Calculated properties

According to HSE06, Mo3Al2GaSb3 (Fmm2) has a mean atomic volume of 16.9 Å^3/atom.
According to AM05, SnPb4Ge5 (R3m) has a mean density of states in a window of roughly ±0.2 eV centred on EF of 0.143 states/eV per atom.